Computed values

| compound | space group | theory | remark | result |
|---|---|---|---|---|
| hexagonal VSiC2 | P6_3mc | GGA-PBEsol | - | density of states within about 0.2 eV of the Fermi level 0.537 states/eV per atom |
| hexagonal SbSe | P6_3/mmc | r²SCAN | doubtful | density of states within about 0.2 eV of the Fermi level 0.485 states/eV per atom; mean Fermi velocity 7.734 10⁵ m/s |